Calculations on tetragonal Al2BaS4 in I422 with BEEF-vdW (remark: doubtful) yield a hole mass (harmonic mean over directions) of 1.887 m_e.
Calculations on trigonal GaAlSi2O6 in P31m with HSE06 yield a hole mass (harmonic mean over directions) of 0.707 m_e and an energy of mixing from GaSiO3 and AlSiO3 in the P-31m structure of -17.82 meV/atom.
Calculations on rhombohedral HfMgO3 in R-3 with r2SCAN (remark: doubtful) yield a hole mass (harmonic mean over directions) of 2.157 m_e.
With r2SCAN+rVV10, we obtain for monoclinic Mg3SeS2 in Pm a hole mass (harmonic mean over directions) of 0.787 m_e.
With rVV10, we obtain for monoclinic Ga2TeS in C2/m (remark: doubtful: the gap is so narrow that the bands may be inverted) a hole mass (harmonic mean over directions) of 0.126 m_e.
Calculations on NbV3O10 in Pm with SOGGA yield a hole mass (harmonic mean over directions) of 2.318 m_e.
With PBEsol, we obtain for α-Zn3BPO7 (remark: doubtful) a hole mass (harmonic mean over directions) of 1.725 m_e.
With LDA, we obtain for a two-dimensional crystal of triclinic SiAsS in P-1 (1L nanosheet) a hole mass (harmonic mean over directions) of 1.372 m_e.
With OFR2, we obtain for CsNa2CuS2 in I4/mmm a hole mass (harmonic mean over directions) of 1.740 m_e.
With LDA, we obtain for rhombohedral SrLi4As2 in R-3m a hole mass (harmonic mean over directions) of 0.344 m_e.
With r2SCAN+rVV10, we obtain for orthorhombic Zn2Cd3Se2Te3 in Imm2 a hole mass (harmonic mean over directions) of 0.236 m_e.
With SCAN+rVV10, we obtain for rhombohedral Zn3BeTeS3 in R3m a hole mass (harmonic mean over directions) of 0.404 m_e and an energy of mixing from BeZn3Te4 and BeZn3S4 in the P-43m structure of 62.78 meV/atom.
Calculations on a two-dimensional crystal of monoclinic CuSe2Cl in P2_1/c (1L nanosheet) with rVV10 yield a hole mass (harmonic mean over directions) of 0.899 m_e.
Calculations on a sheet of In2TeSe in Cm (2 layers) with rVV10 yield a hole mass (harmonic mean over directions) of 0.747 m_e.
With r2SCAN, we obtain for a sheet of CoI3 in R-3 (2 layers) a hole mass (harmonic mean over directions) of 0.676 m_e.
With r2SCAN, we obtain for monoclinic MoZnO4 in C2/c a hole mass (harmonic mean over directions) of 1.440 m_e.
With PBEsol, we obtain for SnPb2Mg2Se2Te3 in Imm2 (remark: doubtful) a hole mass (harmonic mean over directions) of 0.213 m_e.
With r2SCAN, we obtain for monoclinic PbAuNaSe2 in P2/c a hole mass (harmonic mean over directions) of 0.498 m_e.
Calculations on Ti2SnO6 in P-31m with r2SCAN+D3(BJ)-ATM yield a hole mass (harmonic mean over directions) of 1.358 m_e.
With EV93, we obtain for rhombohedral Pb3Mg2S3Se2 in R-3m a hole mass (harmonic mean over directions) of 0.294 m_e.
Calculations on orthorhombic MgCa4S5 in Immm with r2SCAN yield a hole mass (harmonic mean over directions) of 0.537 m_e, a shear modulus (Hill average) of 43.77 GPa, a Young's modulus (Hill average) of 107.0 GPa, a Poisson's ratio (Hill average) of 0.222, a longitudinal speed of sound in a polycrystal of 6.871 km/s and a transverse speed of sound in a polycrystal of 4.109 km/s.
Calculations on trigonal TiP2O6F2 in P-3 with r2SCAN+D3(BJ) (remark: doubtful) yield a hole mass (harmonic mean over directions) of 3.669 m_e.
Calculations on monoclinic Sc4Te3Se3 in C2 with r2SCAN yield a hole mass (harmonic mean over directions) of 0.280 m_e and an energy of mixing from Sc2Te3 and Sc2Se3 in the R-3c structure of 37.46 meV/atom.
Calculations on monoclinic ZnCd4STe2Se2 in C2 with r2SCAN yield a hole mass (harmonic mean over directions) of 0.254 m_e and an energy of mixing from Cd4ZnSTe4 and Cd4ZnSSe4 in the Imm2 structure of 8.081 meV/atom.
Calculations on monoclinic Zn5CdO6 in Cm with PBEsol yield a hole mass (harmonic mean over directions) of 0.275 m_e.
Calculations on a two-dimensional crystal of monoclinic CoAsO4 in C2/m (4 ML) with LDA (remark: doubtful) yield a hole mass (harmonic mean over directions) of 4.023 m_e.
With r2SCAN, we obtain for tetragonal Al2In3AsSb4 in I-4m2 a hole mass (harmonic mean over directions) of 0.090 m_e.
With r2SCAN+rVV10, we obtain for BaAgBiTe3 in P21/m a hole mass (harmonic mean over directions) of 0.640 m_e.
Calculations on trigonal SnBa2Te3 in P-3m1 with r2SCAN+SOC (remark: doubtful) yield a hole mass (harmonic mean over directions) of 0.439 m_e.
With MGGAC, we obtain for orthorhombic SnSrBaO4 in Cmc2_1 a hole mass (harmonic mean over directions) of 2.172 m_e.
Calculations on a sheet of SbSeCl in R-3m (1 layer) with LDA yield a hole mass (harmonic mean over directions) of 0.893 m_e.
Calculations on tetragonal AlSc3As4S16 in I-4 with PBEsol (remark: doubtful) yield a hole mass (harmonic mean over directions) of 1.171 m_e.